First-principles data

Formula  Symmetry  System  Theory  Remark  Result
trigonal CTiV  P3m1  1:1 superlattice  PET-MAD-S 1.6 (machine-learned potential)  doubtful: the cell is unstable against strain in DFT  Hill shear modulus 51.26 GPa; Young's modulus (Voigt–Reuss–Hill average) 139.4 GPa; Poisson's ratio (Hill) 0.360; isotropic aggregate V<sub>P</sub> 6.736 km/s; shear sound speed (polycrystalline) 3.149 km/s; Debye temperature from elastic constants 462.8 K
CaPd2AsP3  Imm2  +2.4% biaxial strain in the (001) plane  r2SCAN meta-GGA  -  lowest zone-center optical phonon frequency (negative if imaginary) 28.68 cm-1
tetragonal InMn<sub>2</sub>AgTe<sub>4</sub>  I-42m  -  HSE06 hybrid DFT  -  lattice parameter a 6.467 angstrom; lattice parameter c 12.72 angstrom; volumetric mass density 5.261 g/cm³; mean NN distance 2.773 angstrom
monoclinic KCN (potassium cyanide)  Cc  -  evGW0@PBEsol  -  theoretical band-gap energy 9.67 eV
HgBiSbF8  Cm  -  AM05  -  effective mass of electrons 1.49 m_0
tetragonal GaAgPt<sub>2</sub>  I4/mmm  -  PET-OMat-S (machine-learned potential)  -  formation energy -0.32 eV/atom
tetragonal ZnYAsO  P4/nmm  -  PET-MAD-S 1.6 (machine-learned potential)  -  direction-averaged lattice contribution to the thermal conductivity at 300 K 4.646 W/m·K; in-plane (⊥ c) lattice thermal conductivity at 300 K 5.742 W/m·K; lattice thermal conductivity κ<sub>L</sub> along c at 300 K 2.453 W/m·K; isotropic average of the lattice thermal conductivity tensor at 300 K in the absence of isotopic disorder 4.667 W/m·K
tetragonal ordered Hf<sub>0.5</sub>Ti<sub>1.5</sub>P  I4mm  -  HSE06 hybrid DFT  -  volume 15.3 Å3/atom